Computed values

With r2SCAN+rVV10//rev-vdW-DF2, we obtain for the reaction BBB* → B2* + B* on Ru(0001) (remark: not checked against measurements) a reaction energy at infinite separation of the adsorbed species of 0.36 eV.